Calculated properties

HSE run on Ba2InBiO6 in R-3 finished: electron effective mass = 0.26 electron masses
mBJ run on Mg3BN3 in P4/mmm finished: electron effective mass = 0.37 electron masses
HSE12s run on CuAgCdSnSTe3 in P1 finished: electron effective mass = 0.10 electron masses
GGA-PBEsol run on Y2SH4 in R-3m finished: electron effective mass = 0.47 electron masses
vdW-DF3-opt2 run on LaYIn2O6 in Pmn21 finished: electron effective mass = 0.41 electron masses
GGA-PBEsol run on BaTeI in Immm (remark: doubtful) finished: electron effective mass = 0.33 electron masses
GGA-PBEsol run on Zn4SSe2Te in P-4m2 finished: electron effective mass = 0.10 electron masses
GGA-PBEsol run on Sn3GeSe8 in C2 finished: electron effective mass = 0.17 electron masses
r²SCAN run on RbCa2TaO5 in Immm finished: electron effective mass = 1.07 electron masses
GGA-PBEsol run on BeCd2O3 in Imm2 finished: electron effective mass = 0.14 electron masses
GGA-PBEsol run on SnHg4Se5 in I-4 finished: electron effective mass = 0.54 electron masses
mTASK run on InScO3 in Imma finished: electron effective mass = 0.39 electron masses
mBJ run on Li6OTe2 in P-3m1 finished: electron effective mass = 0.89 electron masses
LMBJ run on CuGaCl4 in I-4 finished: electron effective mass = 0.94 electron masses
MS-B86bl run on CsNaSe in P-6m2 finished: electron effective mass = 0.31 electron masses
HSE06+D3(BJ) run on CdSbI in P21/m finished: electron effective mass = 0.18 electron masses
optB88-vdW run on ScTlSe2 in P6_3/mmc (remark: doubtful) finished: electron effective mass = 0.41 electron masses
WC run on B2NP in Pmn2_1 finished: electron effective mass = 0.65 electron masses
DFT-LDA run on Cs2GeCl2I2 in I4/mmm finished: electron effective mass = 0.28 electron masses
GGA-PBEsol run on CsLaTeSe in R3m finished: electron effective mass = 0.65 electron masses
mBEEF run on BaBSe3 in P1 finished: electron effective mass = 0.98 electron masses
TM run on Na2GeBr2Cl2 in Cmmm finished: electron effective mass = 0.52 electron masses
GGA-PBEsol run on NaGaSi in P6_3/mmc (remark: doubtful: the gap is so narrow that the bands may be inverted) finished: electron effective mass = 0.32 electron masses
r2SCAN+D3(BJ) run on CaAl2SnO6 in R3 finished: electron effective mass = 0.42 electron masses
WC run on Ag2Ga2STe3 in C2 finished: electron effective mass = 0.07 electron masses
GGA-PBEsol run on Sr3VO4 in P2/c (remark: doubtful) finished: electron effective mass = 1.63 electron masses
GGA-PBEsol run on LuTiSbO6 in P312 finished: electron effective mass = 0.78 electron masses
GGA-PBEsol run on LiHfRhSn in F-43m finished: electron effective mass = 2.45 electron masses
TASK run on Zn2OCl2 in P-3m1 finished: electron effective mass = 0.38 electron masses
HSE run on Ba2SrCdS4 in P2/m finished: electron effective mass = 0.25 electron masses
HSE run on Li4Br2IClF4 in Amm2 finished: electron effective mass = 1.99 electron masses
LDA (VWN) run on CsAcO2 in P6_3/mmc (remark: doubtful) finished: electron effective mass = 0.57 electron masses